According to OFR2, substitutional vanadium on the tantalum site (15-fold site) in Ta4Cr3 (#65) (sublattice concentration 1/16) (remark: doubtful: it includes the strain energy of another functional's geometry) has a ΔE_sub of 0.56 eV.

According to DFT-PBEsol, Ag substituting for Si in MgCu2SiSe4 (Pmn21) (1 in 4) has a ΔE_sub of 2.28 eV.

According to OFR2, substitutional niobium on the titanium site in Hf3TiAl8 (#160) (sublattice concentration 1/4) (remark: doubtful: it includes the strain energy of another functional's geometry) has a ΔE_sub of 0.17 eV.

At the DFT-HSE06 level, substitutional selenium on the arsenic site in In4P2AsSb (#82) (sublattice concentration 1/5) (remark: doubtful: it includes the strain energy of another functional's geometry) shows a ΔE_sub of 0.04 eV.

According to DFT-r2SCAN, Sc substituting for In in Bi2Te3-type In2Te3 (R-3m) (1 in 14) (remark: doubtful: it includes the strain energy of another functional's geometry) has a ΔE_sub of -2.37 eV.

At the DFT-r2SCAN level, Hf substituting for Ca in CaZnIn5 (P4/mmm) (1 in 4) shows a ΔE_sub of 1.64 eV.

According to DFT-r2SCAN, substitutional tin on the gallium site (5-fold site) in KGa3 (#22) (sublattice concentration 1/18) has a ΔE_sub of 0.65 eV.

At the r2SCAN+SOC level, substitutional tin on the indium site (site 7 of 8) in In8P4As3Sb (#8) (sublattice concentration 1/16) (remark: doubtful: it includes the strain energy of another functional's geometry) shows a ΔE_sub of 1.20 eV.

At the vdW-DF2 level, substitutional carbon on the silicon site in stannite Cu2ZnSiTe4 (#121) (sublattice concentration 1/5) (remark: doubtful: it includes the strain energy of another functional's geometry) shows a ΔE_sub of 3.45 eV.

At the GAM level, substitutional nickel on the cobalt site in CaCoGa4 (#11) (sublattice concentration 1/4) (remark: doubtful: it includes the strain energy of another functional's geometry) shows a ΔE_sub of -0.71 eV.

At the DFT-r2SCAN level, Ca substituting for Mg in orthorhombic MgSiN2 (Pna21) (1 in 8) (remark: doubtful: the cell isn't fully relaxed) shows a ΔE_sub of 0.30 eV.

At the PET-OMat-S (machine-learned potential) level, substitutional nickel on the silicon site (site 3 of 3) in Pd4GeSi3 (#6) (sublattice concentration 1/12) shows a ΔE_sub of 0.61 eV.

According to AM05, Se substituting for P (3-fold site) in VNiP (P-62m) (1 in 9) (remark: doubtful: it includes the strain energy of another functional's geometry) has a ΔE_sub of 1.96 eV.

At the DFT-PBEsol level, Sc substituting for Mg (site 3 of 3) in Mg5P8 (C2/m) (1 in 10) shows a ΔE_sub of -1.17 eV.

According to DFT-HSE06, substitutional silver on the copper site in cesium copper tribromide (#20) (sublattice concentration 1/8) has a ΔE_sub of 0.19 eV.

According to r2SCAN+D3(BJ), substitutional nitrogen on the arsenic site (site 3 of 8) in In5Al3As8 (#160) (sublattice concentration 1/24) (remark: doubtful: it includes the strain energy of another functional's geometry) has a ΔE_sub of 1.23 eV.

At the DFT-HSE06 level, substitutional gallium on the tin site in Ba3Rh4Sn4 (#121) (sublattice concentration 1/12) (remark: doubtful: it includes the strain energy of another functional's geometry) shows a ΔE_sub of 0.30 eV.

At the DFT-PBEsol level, substitutional bismuth on the tin site in stannite copper cobalt tin selenide (sublattice concentration 1/4) shows a ΔE_sub of 0.68 eV.

According to DFT-HSE06, substitutional antimony on the sulfur site (next to 3 Cd and 1 Mg) in MgCdSSe (#156) (sublattice concentration 1/8) (remark: doubtful: it includes the strain energy of another functional's geometry) has a ΔE_sub of 3.15 eV.

According to DFT (LDA), substitutional strontium on the barium site in Ba2Mg17 (#166) (sublattice concentration 1/4) (remark: doubtful: it includes the strain energy of another functional's geometry) has a ΔE_sub of 0.20 eV.

According to DFT-r2SCAN, substitutional iridium on the cobalt site in MnCoGa2 (#123) (sublattice concentration 1/8) (remark: doubtful) has a ΔE_sub of -0.36 eV.

At the DFT-r2SCAN level, substitutional titanium on the calcium site in Ca2IrPt3Si4 (#21) (sublattice concentration 1/6) shows a ΔE_sub of 1.60 eV.

At the SevenNet-l3i5+D3(BJ) (machine-learned potential) level, substitutional titanium on the hafnium site in HfSe (#109) (sublattice concentration 1/18) shows a ΔE_sub of -0.02 eV.

According to DFT-r2SCAN, Pd substituting for Ni (6-fold site) in La7Ni16 (Fmm2) (1 in 32) has a ΔE_sub of -0.74 eV.